Relaxed structures from a DFT study of these cases:
- an O vacancy with added F near the interface of amorphous HfO2 on amorphous SiO2 (model 2)
- an O vacancy near the interface of amorphous HfO2 on amorphous SiO2 (model 2)

They can include metastable forms and reference structures, such as a clean host or a free molecule. Learned potentials proposed many of the starting structures, and made any amorphous part.

A periodic cell (FHf40O150Si35, charge -1), relaxed in r2SCAN:
226
Lattice="11 0 0 0 11 0 0 0 24.807" pbc="T T T"
O 2.418 5.784 0.009
O 10.879 5.224 0.133
Hf 7.793 1.76 0.29
O 5.025 9.349 0.385
O 2.482 9.857 0.404
O 7.287 7.99 0.485
Hf 1.469 0.708 0.563
O 0.769 7.646 0.754
O 8.739 3.333 1.019
Hf 6.697 4.48 1.098
O 5.357 6.135 1.169
Hf 8.619 9.275 1.306
O 0.423 2.187 1.438
O 4.568 3.803 1.431
Hf 4.559 1.821 1.556
O 8.31 0.256 1.715
Hf 10.53 4.07 1.73
Hf 3.413 5.496 1.652
Hf 5.445 8.021 1.827
O 3.421 7.796 1.925
O 6.564 2.277 1.951
Hf 1.61 8.729 2.132
O 0.622 10.644 2.112
O 1.632 4.445 2.352
O 2.801 1.149 2.457
O 9.891 8.534 2.513
O 7.48 5.285 2.644
O 6.861 9.277 2.789
O 5.161 0.379 2.927
O 10.374 5.555 3.133
Hf 7.114 0.426 3.347
Hf 0.559 1.306 3.401
O 10.299 2.891 3.646
O 3.347 5.855 3.64
O 1.218 7.395 3.668
O 5.505 7.25 3.888
Hf 1.404 5.386 4.097
Hf 10.117 7.36 4.077
O 2.226 9.758 4.138
Hf 3.589 0.279 4.268
Hf 7.208 5.57 4.532
O 7.51 1.816 4.716
O 1.934 1.487 4.848
O 8.25 7.351 4.819
O 10.305 0.729 4.902
O 7.896 10.19 4.906
O 5.533 4.475 4.967
Hf 6.471 8.674 5.01
O 4.367 1.966 5.092
O 4.934 10.025 5.219
O 10.69 8.922 5.311
O 8.135 4.12 5.377
Hf 4.312 6.071 5.452
Hf 9.463 2.644 5.577
O 2.681 4.732 5.633
O 0.043 6.107 5.557
F 0.583 3.495 5.73
Hf 1.64 8.994 5.924
Hf 6.105 2.709 5.969
O 6.29 6.689 6.147
Hf 2.751 2.832 6.186
O 3.067 7.566 6.203
Hf 9.453 10.413 6.189
O 2.767 10.472 6.821
O 5.975 0.932 7.045
O 6.302 8.951 7.034
O 8.848 1.132 7.103
O 4.438 3.198 7.245
O 9.774 3.881 7.293
Hf 0.012 5.503 7.399
O 0.297 10.112 7.509
Hf 4.817 10.28 7.501
O 8.863 8.989 7.578
O 4.394 5.759 7.666
O 1.83 2.155 7.815
O 7.053 3.286 7.77
Hf 7.458 7.382 7.762
O 0.985 7.531 7.771
O 9.406 6.564 8.085
O 1.805 4.981 8.205
Hf 2.935 6.878 8.327
Hf 1.689 0.2 8.651
Hf 7.253 1.241 8.705
Hf 10.456 8.529 8.738
Hf 5.281 4.159 8.8
O 6.993 5.563 8.817
O 3.885 8.66 8.776
Hf 8.656 4.266 8.979
O 3.608 0.524 9.068
O 6.043 10.587 9.109
Hf 1.473 3.399 9.508
O 10.679 4.592 9.514
O 7.093 8.08 9.527
O 5.835 2.356 9.723
O 8.767 2.405 9.688
O 0.49 1.539 9.771
O 3.482 3.476 9.986
O 1.672 9.601 10.082
O 10.201 9.993 10.193
O 7.998 0.128 10.386
O 2.892 6.757 10.382
O 10.735 7.415 10.44
O 5.156 5.33 10.499
Hf 9.813 0.955 10.836
Hf 4.388 1.372 10.792
O 8.626 5.409 10.824
Hf 3.468 8.721 10.828
Hf 6.526 9.616 10.799
Hf 6.793 6.477 10.939
O 4.573 10.358 11.239
O 1.461 4.505 11.263
O 5.291 7.974 11.29
Hf 10.597 5.439 11.407
Hf 3.445 5.02 11.605
Hf 0.235 8.991 11.724
O 2.654 1.669 11.791
O 7.9 8.089 11.82
O 9.97 3.389 11.956
O 0.344 0.392 12.238
O 5.912 1.285 12.158
O 8.615 1.354 12.705
O 2.129 8.988 12.654
O 4.715 3.946 12.779
O 6.485 5.915 12.83
O 0.309 7.051 12.773
Si 1.608 1.18 12.917
O 7.206 10.147 12.899
O 9.789 9.39 13.05
Si 7.083 0.783 13.063
Si 8.912 2.963 13.077
O 7.431 3.542 13.056
O 2.739 5.999 13.247
Si 8.286 8.876 13.152
Si 6.111 4.472 13.399
O 0.325 4.905 13.771
Si 1.281 6.254 13.835
O 1.133 2.41 13.864
O 2.378 0.205 13.972
Si 2.316 9.62 14.166
O 9.644 3.071 14.527
O 7.936 8.14 14.531
O 6.883 1.083 14.625
Si 0.213 3.498 14.584
O 3.685 8.999 14.723
O 6.072 4.453 15.027
O 1.106 9.309 15.225
O 1.307 6.788 15.377
O 8.336 5.758 15.665
Si 8.487 7.38 15.843
O 5.92 9.886 15.761
Si 6.077 0.477 15.87
O 4.586 1.112 16.01
O 10.004 7.838 16.049
Si 4.614 8.965 16.025
O 0.688 3.84 16.086
Si 0.594 8.047 16.127
Si 7.147 4.755 16.182
O 5.116 7.468 16.306
O 7.704 3.38 16.822
O 2.652 2.487 17.07
O 7.59 7.783 17.14
O 6.912 0.884 17.192
O 3.8 9.486 17.319
Si 4.08 1.842 17.374
O 6.385 5.479 17.415
Si 1.349 3.341 17.462
Si 6.165 7.06 17.476
O 0.919 8.212 17.714
Si 6.849 2.4 17.779
O 5.277 2.849 17.814
O 0.187 2.516 18.257
O 1.861 4.505 18.488
O 3.909 0.783 18.585
Si 3.595 10.217 18.746
O 5.561 7.454 18.886
Si 0.828 9.012 19.143
O 7.469 2.353 19.242
O 2.086 10.004 19.218
O 10.547 10.004 19.242
O 9.614 4.268 19.539
Si 10.597 2.969 19.703
O 4.555 9.625 19.892
Si 2.044 4.382 20.111
O 8.149 10.878 20.089
Si 5.207 8.205 20.254
Si 8.154 1.459 20.386
O 9.742 1.824 20.43
O 9.008 8.406 20.417
Si 9.442 9.946 20.424
O 3.509 3.838 20.518
O 7.827 6.15 20.498
O 0.814 8.065 20.463
O 0.887 3.348 20.617
Si 9.057 5.132 20.8
O 1.838 5.788 20.83
O 4.269 7.242 21.137
O 6.546 8.47 21.09
Si 7.896 7.608 21.231
O 10.271 6.043 21.28
Si 0.695 6.76 21.427
O 5.973 4.094 21.575
O 7.348 1.845 21.728
Si 4.398 3.904 21.871
O 9.986 10.306 21.892
O 8.568 4.134 21.974
Si 7.199 3.354 22.338
O 4.285 2.401 22.535
O 3.948 5.216 22.739
Si 4.321 6.824 22.71
O 8.248 7.493 22.808
O 0.874 6.969 23.008
O 3.946 10.677 23.149
O 5.803 6.946 23.306
Si 10.003 10.782 23.436
O 3.482 8.014 23.46
Si 4.313 1.193 23.603
O 8.918 0.943 23.739
O 0.467 0.374 23.75
O 6.893 3.211 23.916
Si 7.262 6.98 23.992
Si 3.739 9.426 24.242
O 9.612 9.591 24.468
O 5.593 1.139 24.634
O 7.659 5.562 24.559
Si 0.936 6.39 24.552
O 3.189 1.646 24.721

A periodic cell (FHf40O150Si35, charge +1), relaxed in r2SCAN:
226
Lattice="11 0 0 0 11 0 0 0 24.807" pbc="T T T"
Hf 7.754 1.749 0.295
O 4.986 9.354 0.392
O 2.455 9.879 0.445
O 7.287 8.03 0.45
Hf 1.411 0.714 0.617
O 0.752 7.661 0.734
O 8.724 3.332 1.05
Hf 6.675 4.509 1.044
O 5.344 6.16 1.099
Hf 8.679 9.242 1.264
O 4.578 3.829 1.393
Hf 10.545 4.183 1.541
Hf 4.532 1.85 1.587
O 0.324 2.197 1.558
Hf 3.391 5.529 1.575
O 8.263 0.181 1.661
Hf 5.423 8.017 1.791
O 3.396 7.749 1.936
O 6.537 2.204 1.973
O 1.584 4.522 2.137
Hf 1.586 8.699 2.149
O 0.692 10.657 2.213
O 9.931 8.544 2.548
O 2.76 1.296 2.609
O 7.397 5.296 2.64
O 6.846 9.173 2.826
O 5.071 0.269 2.852
O 10.274 5.554 3.013
Hf 7.034 0.318 3.28
Hf 0.705 1.4 3.483
O 3.314 5.676 3.613
O 1.213 7.282 3.648
O 5.45 7.183 3.905
Hf 1.325 5.184 4.011
O 0.038 3.248 4.126
Hf 10.174 7.328 4.064
O 2.321 9.674 4.2
Hf 3.637 0.239 4.303
Hf 7.28 5.457 4.542
O 7.29 1.626 4.667
O 10.235 0.843 4.787
O 8.305 7.26 4.858
Hf 6.535 8.564 4.946
O 7.951 10.099 4.872
O 5.576 4.425 4.985
O 1.962 1.309 5.079
O 4.39 1.924 5.137
O 8.158 3.868 5.239
O 5.019 9.993 5.235
O 10.75 8.911 5.339
Hf 4.295 5.984 5.362
O 0.034 5.924 5.535
O 2.579 4.587 5.617
Hf 9.689 2.7 5.735
Hf 6.178 2.65 5.94
Hf 1.695 8.991 5.968
O 6.365 6.61 6.145
Hf 9.464 10.445 6.115
O 3.116 7.527 6.212
Hf 2.825 2.743 6.291
F 0.612 3.108 6.627
O 6.413 8.89 7.001
O 2.876 10.417 7.003
O 5.989 0.898 7.122
O 8.933 1.201 7.057
O 4.528 3.215 7.256
O 9.59 4.154 7.256
Hf 0.089 5.539 7.443
Hf 4.96 10.155 7.43
O 0.319 10.172 7.494
O 4.433 5.743 7.621
O 8.899 9.063 7.592
Hf 7.562 7.35 7.704
O 1.045 7.54 7.738
O 7.062 3.261 7.821
O 2.307 2.047 8.117
O 9.519 6.684 8.117
O 1.881 5.001 8.301
Hf 3.008 6.877 8.285
Hf 1.665 0.178 8.668
Hf 10.507 8.563 8.724
Hf 7.168 1.289 8.784
Hf 5.333 4.214 8.762
O 7.079 5.568 8.819
O 3.966 8.659 8.776
Hf 8.688 4.236 9.01
O 5.959 10.556 9.183
O 10.72 4.537 9.508
O 7.109 8.027 9.523
Hf 1.55 3.384 9.584
O 3.5 0.631 9.723
O 0.442 1.553 9.67
O 8.773 2.389 9.682
O 5.842 2.429 9.859
O 1.616 9.564 9.97
O 3.574 3.619 10.068
O 10.165 9.966 10.239
O 8.018 0.176 10.368
O 5.16 5.555 10.393
O 2.898 6.874 10.411
O 10.764 7.395 10.441
Hf 6.761 9.597 10.733
Hf 9.848 0.971 10.819
Hf 3.44 8.796 10.766
O 8.655 5.394 10.867
Hf 6.923 6.439 10.915
O 3.908 10.893 10.927
Hf 4.405 1.944 11.243
O 1.543 4.658 11.225
Hf 10.675 5.457 11.407
O 5.25 8.51 11.466
Hf 3.492 5.206 11.565
Hf 0.245 8.955 11.735
O 7.961 8.016 11.829
O 2.438 2.064 11.897
O 10.052 3.34 11.914
O 0.352 0.392 12.197
O 5.91 1.032 12.229
O 4.795 3.711 12.535
O 2.152 9.014 12.584
O 8.643 1.359 12.703
O 6.255 5.881 12.74
O 7.456 3.568 12.809
O 0.412 6.999 12.76
O 7.353 10.095 12.902
Si 1.52 1.256 12.961
Si 8.932 2.983 13.007
Si 7.168 0.701 13.126
O 9.855 9.266 13.109
Si 8.341 8.789 13.192
Si 6.119 4.381 13.279
O 2.838 5.964 13.303
O 2.435 0.237 13.845
O 0.424 4.849 13.768
Si 1.355 6.213 13.864
O 0.916 2.263 14.074
Si 2.333 9.655 14.104
O 9.527 3.229 14.491
O 7.904 8.046 14.525
O 3.703 9.039 14.649
O 6.961 1.074 14.659
Si 0.125 3.517 14.668
O 6.108 4.299 14.89
O 1.102 9.318 15.127
O 1.349 6.803 15.371
O 8.309 5.69 15.615
O 5.918 9.913 15.728
Si 8.485 7.302 15.843
Si 6.083 0.497 15.889
O 4.606 1.175 15.958
O 10.007 7.779 15.974
Si 4.606 8.992 15.975
Si 7.112 4.686 16.11
Si 0.59 8.072 16.072
O 0.573 3.887 16.16
O 5.105 7.496 16.241
O 7.669 3.349 16.815
O 2.637 2.55 16.991
O 7.583 7.697 17.132
O 6.876 0.877 17.236
O 3.756 9.519 17.236
Si 4.055 1.883 17.329
O 6.267 5.436 17.262
Si 6.117 7.021 17.417
Si 1.328 3.351 17.486
O 0.888 8.292 17.645
Si 6.818 2.4 17.814
O 5.252 2.866 17.819
O 0.215 2.481 18.298
O 3.859 0.805 18.513
O 1.851 4.507 18.506
Si 3.581 10.234 18.681
O 5.51 7.381 18.835
Si 0.812 9.053 19.097
O 2.091 10.011 19.194
O 10.543 10.056 19.229
O 7.454 2.37 19.267
O 9.628 4.258 19.542
Si 10.608 2.958 19.732
O 4.592 9.634 19.774
Si 2.038 4.392 20.13
O 8.142 10.891 20.116
Si 5.198 8.203 20.18
Si 8.144 1.471 20.41
O 0.794 8.065 20.378
O 9.031 8.428 20.401
Si 9.45 9.972 20.421
O 9.733 1.831 20.462
O 3.508 3.855 20.525
O 7.845 6.154 20.457
O 0.889 3.356 20.648
Si 9.064 5.134 20.79
O 1.837 5.805 20.837
O 6.548 8.46 20.996
O 4.236 7.311 21.11
Si 7.902 7.617 21.177
O 10.273 6.048 21.283
Si 0.685 6.795 21.377
O 5.959 4.103 21.598
O 7.339 1.859 21.752
Si 4.379 3.943 21.885
O 10.018 10.322 21.89
O 8.558 4.156 21.977
Si 7.194 3.372 22.344
O 4.218 2.468 22.601
O 3.948 5.278 22.721
Si 4.302 6.886 22.678
O 8.235 7.522 22.765
O 0.868 7.093 22.948
O 3.885 10.727 23.176
O 5.785 7.016 23.276
O 3.455 8.064 23.446
Si 10.003 10.791 23.43
Si 4.249 1.24 23.637
O 0.434 0.447 23.792
O 8.87 0.897 23.758
O 6.9 3.231 23.933
Si 7.246 7.024 23.947
Si 3.698 9.461 24.246
O 7.646 5.608 24.537
Si 0.945 6.469 24.459
O 9.692 9.57 24.463
O 5.542 1.181 24.651
O 2.413 5.844 24.73
O 3.135 1.652 24.798
O 10.862 5.284 24.771

A periodic cell (FHf40O150Si35, charge +1), relaxed in r2SCAN:
226
Lattice="11 0 0 0 11 0 0 0 24.807" pbc="T T T"
O 3.178 1.704 0.008
Hf 7.75 1.783 0.284
O 4.993 9.399 0.431
O 2.452 9.91 0.438
O 7.288 8.055 0.492
Hf 1.449 0.779 0.639
O 0.774 7.649 0.747
O 8.746 3.356 1.032
Hf 6.691 4.526 1.089
O 5.374 6.195 1.175
Hf 8.675 9.293 1.27
O 4.591 3.864 1.425
Hf 10.554 4.225 1.487
Hf 4.555 1.886 1.646
O 0.331 2.256 1.595
Hf 3.415 5.568 1.607
O 8.289 0.239 1.685
Hf 5.445 8.074 1.838
O 3.401 7.782 1.948
O 6.575 2.268 2.003
Hf 1.596 8.765 2.114
O 1.585 4.544 2.155
O 0.656 10.699 2.175
O 2.773 1.256 2.548
O 9.971 8.591 2.508
O 7.465 5.293 2.664
O 6.877 9.254 2.842
O 5.159 0.298 2.906
O 10.323 5.602 2.968
Hf 7.119 0.402 3.317
Hf 0.664 1.395 3.487
O 3.279 5.723 3.645
O 1.226 7.411 3.761
O 5.45 7.232 3.927
Hf 1.288 5.223 4.008
Hf 10.114 7.367 4.026
O 2.341 9.765 4.054
Hf 3.687 0.313 4.327
O 10.968 3.231 4.277
Hf 7.239 5.615 4.539
O 7.611 1.84 4.64
O 4.541 2.172 4.744
O 10.216 0.768 4.783
O 8.258 7.389 4.771
O 1.98 1.413 4.963
O 5.579 4.522 4.962
Hf 6.444 8.668 5.05
O 7.825 10.214 4.962
O 4.86 9.925 5.289
O 8.126 4.128 5.411
Hf 4.288 6.011 5.373
O 10.687 8.924 5.352
O 10.957 5.999 5.478
Hf 9.447 2.632 5.599
O 2.433 4.552 5.6
Hf 1.689 8.773 5.644
Hf 6.192 2.745 5.844
Hf 2.935 2.745 6.177
O 6.302 6.732 6.166
O 3.027 7.379 6.186
Hf 9.445 10.422 6.173
F 3.721 0.765 6.508
O 6.105 0.94 6.994
O 8.864 1.169 7.078
O 6.278 8.991 7.107
O 2.472 9.918 7.087
O 4.579 3.214 7.168
O 10.002 3.793 7.225
Hf 0.017 5.574 7.365
O 8.854 8.919 7.566
Hf 4.79 10.297 7.561
O 1.796 2.162 7.736
O 7.143 3.315 7.74
O 4.389 5.746 7.662
O 0.907 7.528 7.747
O 10.959 10.345 7.687
Hf 7.409 7.415 7.813
O 9.319 6.433 8.053
O 1.812 5.056 8.18
Hf 2.941 6.889 8.295
Hf 1.616 0.172 8.525
Hf 7.272 1.313 8.584
Hf 10.496 8.584 8.714
Hf 5.313 4.193 8.78
Hf 8.689 4.31 8.911
O 6.995 5.557 8.866
O 3.921 8.64 8.879
O 3.562 0.449 9.076
O 6.13 10.701 9.234
Hf 1.51 3.446 9.412
O 10.689 4.621 9.491
O 5.826 2.388 9.645
O 7.003 8.088 9.594
O 8.741 2.407 9.69
O 0.553 1.617 9.803
O 3.487 3.474 9.914
O 1.268 9.547 9.974
O 9.889 10.168 10.287
O 2.837 6.719 10.375
O 8.521 10.753 10.426
O 5.129 5.353 10.495
O 10.575 7.47 10.461
Hf 4.433 1.294 10.69
O 8.637 5.325 10.838
Hf 9.971 1.28 10.944
Hf 3.441 8.627 10.868
Hf 6.434 9.589 10.94
Hf 6.806 6.433 10.961
O 1.449 4.46 11.232
O 4.469 10.313 11.284
Hf 10.615 5.455 11.368
O 5.236 7.963 11.394
Hf 3.453 4.933 11.598
O 6.299 0.919 11.691
O 2.807 1.654 11.835
Hf 0.193 8.957 11.792
O 7.862 8.039 11.862
O 9.978 3.211 11.956
O 0.43 0.434 12.245
O 2.098 9.012 12.62
O 4.764 3.829 12.72
O 0.376 7.038 12.716
O 8.674 1.267 12.839
O 6.487 5.84 12.823
Si 1.718 1.194 12.937
Si 7.133 0.689 13.014
O 7.454 3.469 13.04
O 7.22 10.054 13.005
O 9.772 9.323 13.101
Si 8.926 2.892 13.157
O 2.761 5.93 13.225
Si 8.277 8.781 13.217
Si 6.124 4.394 13.399
O 0.308 4.904 13.709
Si 1.31 6.226 13.814
O 1.214 2.444 13.851
O 2.433 0.189 13.995
Si 2.303 9.607 14.166
O 6.547 1.158 14.413
O 9.704 3.068 14.555
Si 0.274 3.513 14.581
O 7.917 8.039 14.571
O 3.626 8.902 14.721
O 6.076 4.393 15.016
O 1.047 9.301 15.158
O 1.322 6.792 15.332
O 5.859 9.893 15.625
O 8.338 5.698 15.687
Si 5.943 0.488 15.758
Si 8.491 7.309 15.893
O 4.464 1.088 15.995
O 10.008 7.777 16.041
Si 4.602 8.939 16.001
O 0.753 3.918 16.054
Si 0.588 8.04 16.097
Si 7.131 4.718 16.194
O 5.141 7.463 16.302
O 7.718 3.352 16.81
O 6.888 0.879 17.004
O 2.619 2.5 17.099
O 7.602 7.732 17.182
O 3.827 9.499 17.297
Si 4.043 1.845 17.373
O 6.349 5.447 17.405
Si 1.345 3.4 17.464
Si 6.156 7.032 17.495
Si 6.835 2.345 17.712
O 5.276 2.831 17.741
O 0.933 8.251 17.663
O 0.14 2.603 18.212
O 1.872 4.553 18.488
O 3.924 0.795 18.59
Si 3.612 10.228 18.729
O 5.544 7.428 18.898
Si 0.836 9.045 19.096
O 7.423 2.242 19.18
O 2.098 10.026 19.18
O 10.555 10.033 19.227
O 9.579 4.31 19.544
Si 10.57 3.015 19.678
O 4.576 9.64 19.868
Si 2.044 4.403 20.111
O 8.168 10.869 20.155
Si 5.22 8.223 20.25
Si 8.143 1.459 20.376
O 9.723 1.857 20.392
O 0.827 8.072 20.387
O 3.502 3.848 20.534
O 7.845 6.199 20.516
O 9.071 8.439 20.486
Si 9.494 9.979 20.452
O 0.87 3.375 20.587
Si 9.065 5.173 20.82
O 1.855 5.805 20.842
O 6.564 8.501 21.073
O 4.266 7.301 21.157
Si 7.916 7.653 21.246
O 10.297 6.058 21.309
Si 0.712 6.803 21.382
O 5.967 4.128 21.581
O 7.352 1.894 21.712
Si 4.391 3.951 21.884
O 10.088 10.378 21.899
O 8.569 4.183 22
Si 7.201 3.394 22.332
O 4.264 2.476 22.606
O 3.956 5.273 22.739
Si 4.319 6.88 22.722
O 8.25 7.543 22.83
O 0.923 7.118 22.947
O 3.922 10.759 23.206
O 5.8 6.991 23.332
Si 10.023 10.841 23.442
O 3.491 8.083 23.479
O 8.861 0.927 23.748
Si 4.289 1.272 23.668
O 0.436 0.521 23.83
O 6.905 3.257 23.922
Si 7.26 7.03 24.002
Si 3.721 9.49 24.265
Si 0.993 6.484 24.449
O 9.691 9.617 24.466
O 7.683 5.626 24.597
O 5.574 1.21 24.696
O 10.908 5.287 24.712
O 2.457 5.86 24.745

A periodic cell (FHf40O150Si35, net moment 1 μB), relaxed in r2SCAN:
226
Lattice="11 0 0 0 11 0 0 0 24.807" pbc="T T T"
Hf 7.869 1.811 0.197
O 2.468 9.878 0.392
O 7.311 8.139 0.462
O 5.009 9.448 0.494
Hf 1.611 0.793 0.722
O 0.801 7.649 0.77
O 8.954 3.301 0.912
Hf 8.82 9.352 1.013
Hf 6.728 4.534 1.1
O 5.423 6.194 1.207
Hf 4.784 1.855 1.527
O 4.594 3.848 1.46
Hf 10.643 4.234 1.473
O 8.231 0.181 1.565
O 0.438 2.219 1.707
Hf 3.464 5.547 1.681
O 6.715 2.495 1.784
Hf 5.486 8.087 1.869
O 3.46 7.799 1.997
O 1.628 4.539 2.186
Hf 1.663 8.744 2.153
O 0.724 10.665 2.207
O 3.075 1.038 2.341
O 9.791 8.599 2.47
O 7.504 5.21 2.717
O 10.332 5.603 2.929
O 5.459 0.579 3.036
O 6.742 9.256 3.011
Hf 7.443 0.269 3.495
Hf 0.352 1.318 3.538
O 3.24 5.752 3.713
O 1.154 7.391 3.686
O 5.439 7.145 3.945
Hf 1.247 5.296 4.006
Hf 10.05 7.393 3.996
Hf 3.712 0.279 4.142
O 2.376 9.68 4.099
O 9.543 0.698 4.195
O 10.753 3.148 4.306
Hf 7.143 5.571 4.565
O 1.974 1.383 4.722
O 7.377 1.86 4.75
O 8.221 7.309 4.836
O 5.442 4.451 5.001
O 4.363 1.913 5.112
Hf 6.367 8.635 5.074
O 7.825 10.084 5.13
O 10.696 9.02 5.199
O 4.855 9.978 5.305
O 8.029 4.141 5.511
Hf 4.241 6.029 5.454
O 10.882 6.025 5.467
Hf 9.275 2.576 5.619
O 2.273 4.508 5.62
Hf 1.663 8.969 5.81
Hf 6.045 2.718 5.99
F 10.896 1.103 6.134
Hf 2.759 2.693 6.149
O 6.21 6.702 6.196
O 2.983 7.491 6.209
Hf 9.506 10.441 6.211
O 2.684 10.412 6.864
O 5.858 0.937 7.123
O 8.632 1.064 7.126
O 6.226 8.951 7.144
O 4.365 3.212 7.243
O 9.899 3.779 7.239
Hf 10.976 5.518 7.341
O 8.86 8.963 7.532
Hf 4.748 10.272 7.546
O 0.226 10.015 7.556
O 4.315 5.731 7.656
O 1.805 2.131 7.786
O 7.023 3.271 7.798
Hf 7.4 7.401 7.792
O 0.902 7.466 7.753
O 9.347 6.5 8.071
O 1.751 4.998 8.204
Hf 2.864 6.844 8.333
Hf 1.594 0.184 8.587
Hf 7.203 1.224 8.697
Hf 10.419 8.471 8.725
Hf 5.231 4.149 8.81
O 6.954 5.56 8.829
O 3.792 8.643 8.81
Hf 8.633 4.268 8.934
O 3.507 0.46 9.09
O 5.969 10.642 9.251
Hf 1.445 3.411 9.458
O 10.635 4.58 9.5
O 7.081 8.094 9.576
O 5.765 2.362 9.712
O 8.691 2.404 9.699
O 0.462 1.554 9.753
O 3.435 3.47 9.96
O 1.48 9.521 10.052
O 10.15 10.056 10.192
O 2.832 6.704 10.394
O 8.168 10.969 10.363
O 5.109 5.324 10.503
O 10.62 7.396 10.468
Hf 4.364 1.286 10.743
O 8.587 5.324 10.819
Hf 3.393 8.66 10.833
Hf 9.843 1.085 10.883
Hf 6.77 6.442 10.939
Hf 6.436 9.595 10.911
O 1.413 4.46 11.247
O 5.234 7.95 11.292
O 4.441 10.297 11.317
Hf 10.565 5.403 11.391
Hf 3.42 4.939 11.608
O 2.693 1.657 11.81
Hf 0.194 8.935 11.767
O 6.092 1.038 11.895
O 9.954 3.235 11.933
O 7.845 8.032 11.867
O 0.362 0.388 12.231
O 2.091 8.953 12.65
O 8.632 1.272 12.774
O 4.727 3.857 12.756
O 6.469 5.852 12.815
O 0.309 7.013 12.752
Si 1.633 1.161 12.921
O 7.427 3.471 13.038
O 7.199 10.071 12.98
Si 7.095 0.707 13.052
Si 8.905 2.893 13.108
O 9.761 9.338 13.069
O 2.72 5.921 13.242
Si 8.267 8.8 13.199
Si 6.108 4.409 13.396
O 0.28 4.874 13.731
Si 1.265 6.208 13.824
O 1.149 2.393 13.862
O 2.394 0.17 13.964
Si 2.308 9.588 14.164
O 6.707 1.133 14.535
O 9.653 3.041 14.537
Si 0.223 3.477 14.579
O 7.932 8.071 14.573
O 3.658 8.94 14.735
O 6.083 4.413 15.021
O 1.074 9.284 15.188
O 1.298 6.76 15.352
O 8.346 5.716 15.689
O 5.902 9.885 15.689
Si 6.014 0.478 15.832
Si 8.498 7.33 15.889
O 4.528 1.093 16.019
Si 4.621 8.947 16.019
O 0.733 3.865 16.052
O 10.012 7.798 16.072
Si 0.598 8.024 16.111
Si 7.142 4.727 16.192
O 5.14 7.462 16.321
O 7.722 3.359 16.819
O 6.907 0.873 17.117
O 2.645 2.481 17.105
O 7.609 7.748 17.181
O 3.849 9.5 17.321
Si 4.08 1.845 17.391
O 6.37 5.455 17.414
Si 1.367 3.385 17.451
Si 6.172 7.04 17.503
O 0.968 8.221 17.678
Si 6.858 2.37 17.758
O 5.295 2.848 17.781
O 0.174 2.606 18.238
O 1.904 4.561 18.448
O 3.971 0.795 18.611
Si 3.633 10.233 18.747
O 5.584 7.446 18.915
Si 0.865 9.056 19.084
O 7.468 2.305 19.221
O 10.567 10.027 19.166
O 2.105 10.065 19.161
O 9.65 4.385 19.536
Si 10.62 3.075 19.691
O 4.562 9.62 19.904
Si 2.097 4.445 20.072
O 8.252 10.932 20.214
Si 5.256 8.223 20.276
Si 8.198 1.523 20.416
O 9.767 1.943 20.431
O 0.874 8.125 20.407
O 3.553 3.881 20.483
O 7.928 6.289 20.502
Si 9.599 10.056 20.466
O 0.927 3.434 20.587
O 9.148 8.533 20.609
Si 9.132 5.247 20.812
O 1.915 5.861 20.775
O 6.602 8.541 21.088
O 4.344 7.265 21.184
O 10.369 6.105 21.335
Si 7.967 7.72 21.283
Si 0.791 6.84 21.389
O 6.005 4.178 21.545
O 7.4 1.955 21.746
Si 4.432 3.944 21.842
O 10.349 10.52 21.816
O 8.605 4.258 21.975
Si 7.239 3.473 22.321
O 4.342 2.436 22.494
O 3.966 5.234 22.734
Si 4.383 6.831 22.748
O 8.284 7.568 22.864
O 1.052 7.118 22.953
O 3.997 10.719 23.171
O 5.875 6.87 23.347
Si 10.257 10.932 23.378
O 3.608 8.061 23.506
Si 4.366 1.249 23.586
O 8.993 0.893 23.685
O 0.602 0.67 23.856
O 6.963 3.35 23.907
Si 7.318 7.021 24.041
Si 3.773 9.488 24.272
O 9.988 9.619 24.319
Si 1.085 6.498 24.471
O 5.702 1.19 24.556
O 3.291 1.716 24.731
O 0.025 5.277 24.685
O 7.83 5.683 24.698
O 2.555 5.902 24.804
